cubic spinel cadmium indate, at 4 GPa by hybrid DFT (HSE06) (remark: doubtful) => hole effective mass m_h* harmonically averaged over directions 2.344 m_e
C10H5ClO3 (P-1) by rVV10 (remark: doubtful) => hole effective mass m_h* harmonically averaged over directions 6.384 m_e
GaAlP2 (P3m1), +1% biaxial strain in the (0001) plane by DFT-PBEsol => hole effective mass m_h* harmonically averaged over directions 0.345 m_e, strain energy per atom 2.236 meV atom⁻¹, mean in-plane stress (negative in compression) 1.855 GPa
Cd3Zn2Se2Te3 (Imm2) by DFT-PBEsol => hole effective mass m_h* harmonically averaged over directions 0.148 m_e
MnC18N5H16O4 (P-1), under uniaxial strain of +4.5% in the [001] direction, other dimensions fixed by r2SCAN+SOC (remark: doubtful) => hole effective mass m_h* harmonically averaged over directions 1.435 m_e
Ga4TeSe3 (P63mc), uniaxial strain ∥ [1-100]: +1% by rev-vdW-DF2 (remark: doubtful: the gap is so narrow that the bands may be inverted) => hole effective mass m_h* harmonically averaged over directions 0.111 m_e
NaCuCdS2 (P3m1), at 1.5 GPa by DFT (r2SCAN) (remark: doubtful) => hole effective mass m_h* harmonically averaged over directions 0.352 m_e
W4SeTe7 (Pm) by DFT (LDA) (remark: doubtful) => hole effective mass m_h* harmonically averaged over directions 1.428 m_e